At the r2SCAN+rVV10 level, monoclinic thallium protactinium chloride TlPaCl₅ (C2/c) shows a Bader partial charge averaged over Tl sites of 0.80 e, a Bader partial charge averaged over Pa sites of 2.48 e and a Bader partial charge averaged over Cl sites of -0.66 e.
According to r2SCAN, hexagonal intermetallic HfCuSn (P6₃mc) has a Drude plasma energy ħΩ_p of 3.38 eV, a root-mean-square Fermi velocity of 5.00 ×10⁵ m/s, a λ × ρ_0 of 23.0 ×10⁻¹⁶ Ω m², a minimum plasma energy ħω_p of 2.31 eV, a largest principal plasma frequency of 4.85 eV and an electrical resistivity times electron mean free path (ρ·λ) for transport along the best axis of 12.0 ×10⁻¹⁶ Ω m².
According to r2SCAN, trigonal intermetallic Mg₂HfRh₃ (P-3m1) has a Bader partial charge averaged over Mg sites of 1.59 e, a Bader partial charge averaged over Hf sites of 1.65 e and a Bader partial charge averaged over Rh sites of -1.61 e.
At the r2SCAN level, orthorhombic Sr₅(BO₃)₃Br (C222₁) shows a band gap pressure coefficient of 65.9 meV/GPa, a theoretical change in band gap per unit volumetric strain of -4.98 eV, a theoretical logarithmic volume derivative of the minimum direct bandgap of -5.32 eV and a bulk modulus (K) of 75.4 GPa.
According to r2SCAN+rVV10, triclinic C₂₄H₄₂As₂Cl₂Pt (P-1) has a B/G ratio of 2.62, a P-wave velocity V_P of 3.06 km s⁻¹, a transverse wave speed c_T of 1.54 km s⁻¹, an average elastic wave velocity v_m of 1.73 km s⁻¹, a Debye temp. of 244 K and a κ_L,min of 0.77 W/m-K.
At the r2SCAN level, Na2CaPd2O6 (C2/m) shows a r2SCAN gap without SOC of 1.31 eV.
At the r2SCAN level, Sr2Rh3ZnSn4 (P-4m2) shows a theoretical E_g of 0.0 eV.
According to r2SCAN+rVV10, Cs2Mn3S4 (C222) has a hole mass along the b-axis of 1.3 mₑ, an a-axis hole effective mass of 2.0 mₑ and a c-axis hole effective mass of 3.0 mₑ.